Simulation summary

Task: estimate the MS-PBEl result for orthorhombic Cr2ZrTi2CN4 (#44).
Answer: total magnetic moment per atom 0.47 μB/atom

Q: What does DFT-r2SCAN give for tetragonal YHf2Al4 (#139) (biaxially strained by -0.8% in the (001) plane)?
A: The out-of-plane strain normal to (001) is 0.597 %.